DFT results

With HSE06, we obtain for TlSn₂VCl₈ in P1̄ a theoretical band gap of 2.4 eV.
Calculations on gallogermanate iodide sodalite (Na₄Ga₃Ge₃O₁₂I) with r2SCAN yield a mean Bader basin volume (Na) of 9.5 Å³, a mean Bader basin volume (Ga) of 9.2 Å³, a mean Bader basin volume (Ge) of 8.2 Å³, a mean Bader basin volume (O) of 19.3 Å³ and a mean Bader basin volume (I) of 68.4 Å³.
Calculations on Mg12InSn3 in P4/mmm with r2SCAN yield a reflectance (450 nm) of 76 %, a reflectance (550 nm) of 77 %, a reflectance (633 nm) of 74 % and a reflectance (650 nm) of 72 %.
Calculations on KNaPdTe₂ in Cmc2₁ with r2SCAN+rVV10 yield a mean Bader charge (K) of 0.77 e, a mean Bader charge (Na) of 0.84 e, a mean Bader charge (Pd) of -0.26 e and a mean Bader charge (Te) of -0.68 e.
Calculations on Li₇CoN₄ in P4₂/nmc with r2SCAN yield a nearest neighbours (Co–N) of 1.80 Å and a nearest neighbours (Li–N) of 2.02 Å.
With r2SCAN+U+rVV10 shifted to the HSE06 gap, we obtain for Cs₂TlTiBr₆ in P1̄ a refractive index at 589 nm (at 22° from c) of 1.96, a refractive index at 589 nm (at 48° from a) of 1.98 and a refractive index at 589 nm (at 55° from b) of 1.99.
With r2SCAN+U, we obtain for Bi₂CdCoO₆ in P1 an electron density of states mass of 0.86 m_e, an effective density of conduction states at 300 K of 2e+19 per cm³, a distance to the next conduction band of its spin of 0.39 eV, a hole mass of 3.8 m_e, a hole density of states mass of 5.1 m_e and an effective density of valence states at 300 K of 2.9e+20 per cm³.
Calculations on Sr4IrCl3 in P2/c with r2SCAN+rVV10 yield an electrons per atom (filled shells, Ir 5d) of 8.9, a band centre from the Fermi level (filled shells, Ir 5d) of -1.99 eV, an electrons per atom (filled shells, Cl 3p) of 5.8 and a band centre from the Fermi level (filled shells, Cl 3p) of -6.68 eV.